First-principles data

Formula, Space group, Case, Functional, Work function [eV], experimental value
Hg2GdCa, "Fm-3m, No. 225", (211) surface plane, r2SCAN+rVV10, 3.25, -
Heusler SnMnCu2, -, (211) surface plane, r²SCAN, 4.32, -
L12 FePd3, Pm-3m, (111) surface, r²SCAN, 4.92, -
Ac2Ca5, "I4/mmm, No. 139", (107) surface plane, r²SCAN, 3.01, -
InHo4S2, "Cmcm, No. 63", (012) surface plane, r2SCAN+rVV10, 3.74, -
Al13Mn2, "P-1, No. 2", (012) surface plane, r²SCAN, 4.24, -
ZnYGe, "P6_3/mmc, No. 194", (10-14) surface plane, r²SCAN, 3.95, -
NiMgGe, "Pnma, No. 62", "(101) surface plane, no spin", r²SCAN, 3.66, -
Co7Fe3, "C2/m, No. 12", (310) surface plane, r²SCAN, 4.46, -
Ga2Cu13, "C2/m, No. 12", (51-2) surface plane, r²SCAN, 4.84, -
SnCu2Th2, "Cmmm, No. 65", (010) surface plane, r2SCAN+rVV10, 4.30, -
HgNiPr, "Cmcm, No. 63", "(010) surface plane, no spin", r²SCAN, 4.14, -
SnPd3Mn2, "C2/m, No. 12", (102) surface plane, r²SCAN, 4.37, -
rocksalt lanthanum monotelluride, "Fm-3m, No. 225", (100) surface plane, r²SCAN, 2.80, -
Zr5S2, "C2/c, No. 15", (110) surface plane, r²SCAN, 3.03, -
tetragonal diplatinum silicide, -, (101) surface plane, r²SCAN, 4.96, Pt2Si (I4/mmm): work function 5.6 eV (approximate mid-value of reported values)